Simulation summary

- InGaZnO₄ [P2/m], Ga-site vacancy neighboring a Zn-on-Ga antisite defect, no cation disorder, net spin moment 3 μB in charge state +1 and 2 μB in charge state 0, charge state +1 being a metastable configuration: DFT (r2SCAN) (remark: the same atoms are lower as another defect; one charge would lose its carrier to a band; one vibration describes it poorly; from an extrapolated curve; such values missed their lab check) Huang–Rhys factor for lattice relaxation after the charge-state change 0 → +1, evaluated in charge state +1 12
- β-Ga2O3 [C2/m], Hg on Ga's site, charge 0, spin 1/2, on the Ga site with 6 O at a mean 2.00 Å, about C1 symmetry, nucleus: O with 3 Ga at 1.88 to 2.13 Å and 1 Hg at 2.15 Å, 2.15 Å from the atom with the most spin: r²SCAN on HSE06 geometries (remark: in a test radical the isotropic part was over 25% off the all-electron value) isotropic ¹⁷O HFCC -54.0 MHz, anisotropic part b of the ¹⁷O hyperfine interaction (A∥ = a_iso + 2b) -33.6 MHz